PBEsol ΔSCF on r2SCAN+rVV10 geometries run on pristine copper (111) substrate, Ir atom (bonded to 5 C, and to 4 Cu of the surface) of intact adsorbed (1,3-cyclohexadiene)(methylcyclopentadienyl)iridium, at a coverage of 0.67/nm² (remark: not checked against measurements; partly dissociated, with a bond stretched by over 18%; less sure for a transition metal in a compound) finished: core-level Ir 4f7/2 binding-energy shift (relative to Ir bonded to 9 C in gaseous Ir(MeCp)(chd), after adding the adsorbate-free surface's work function) = -1.09 eV
RPBE ΔSCF on r2SCAN+rVV10 geometries run on (2×2) phase of fcc-site O on Ir(111) at 1/4 ML coverage, surface Ir atom (bonded to 9 Ir, and to C of the adsorbate; 1.1 Å below the adsorbate-free surface's top heavy atom) beside intact adsorbed (1,3-cyclohexadiene)(methylcyclopentadienyl)iridium, at a coverage of 0.98/nm² (remark: its lab check passed, but had no case like this; partly dissociated, with a bond stretched by over 18%; a bond of the surface opens) finished: ΔBE(Ir 4f7/2) vs. the substrate peak = -0.40 eV